First-principles data

Within r2SCAN+rVV10, polar orthorhombic (Pca21) HfO2 with In on 3.12% of the cation sites and Ta on 3.12% of the cation sites (stress-free, one quasi-random Hf30InTaO64 cell, lowest unconstrained path found for polarization reversal in 32 formula units) is found to have a transition-state cell volume normalised by the number of cation sites of 32.85 Å^3 and a calculated band gap Eg (at the transition state) of 4.30 eV.
polar orthorhombic (Pca21) Hf₀.₅Zr₀.₅O₂ with Te on 6.25% of the cation sites (stress-free, one quasi-random Hf15Zr15Te2O64 cell, uniform polarization reversal through the tetragonal structure) was studied in r2SCAN+rVV10, where its transition-state cell volume normalised by the number of cation sites equals 34.02 Å^3 and its calculated band gap Eg (at the transition state) equals 3.80 eV.
polar orthorhombic (Pca21) HfO2 with Al on 12.5% of the cation sites and Ta on 12.5% of the cation sites (stress-free, one quasi-random Hf24Al4Ta4O64 cell, uniform polarization reversal with the polar and spacer layers swapping roles) was studied in r2SCAN+rVV10, where its transition-state cell volume normalised by the number of cation sites equals 33.69 Å^3 and its calculated band gap Eg (at the transition state) equals 4.27 eV.
O-deficient, Ca-doped monoclinic ZrO₂ (P21/c), 6.25% of cation sites holding Ca and 3.12% of O sites empty for charge neutrality (clamped to the polar phase's (001) plane at -2% biaxial strain, in its own lowest orientation, one quasi-random Zr30Ca2O62 cell) was studied in r2SCAN+rVV10 (remark: the monoclinic phase is strongly distorted), where its cell volume per cation equals 34.39 Å^3 and its mean biaxial stress (tension positive) equals -9.1 GPa.